| compound | system | functional | remark | result |
|---|---|---|---|---|
| a-SiO$_{2}$ slab with 4.1 surface OH per nm² | reaction O-H* + WF6 → O-WF5* + HF at a full inhibitor layer of bis(dimethylamino)dimethylsilane (bound by SiMe2(NMe2)2 + H* → SiC4H12N* + C2H7N; 2.1 per nm²), lateral cell area: 1.45 nm² | r²SCAN+rVV10 | not checked against measurements; one patch of a glass that a learned potential made; the slab has a lower form | ΔE‡ relative to the separated reactants 0.60 eV; ΔE‡ (from the adsorbed state) 1.04 eV; inhibitor-induced shift in transition-state energy (inhibited minus uninhibited surface, each at its best site) 0.65 eV; reaction energy to the adsorbed products, relative to the separated reactants -0.02 eV; reaction energy including product desorption, relative to the separated reactants 0.17 eV |
| a-Al$_{2}$O$_{3}$ slab with 7.2 surface OH per nm² | reaction MoCl5 → MoCl4* + Cl* (with one of the surface's O pulled off it and onto the Mo in the product's settled form, so that the unit has no bond to the surface), lateral cell area: 1.11 nm² | optB88-vdW//r²SCAN+rVV10 | r2SCAN+rVV10 missed its lab check on barriers; a higher saddle may lie on the way; one patch of a glass that a learned potential made; other bonds change too; the slab has a lower form | ΔE‡ relative to the separated reactants -1.58 eV |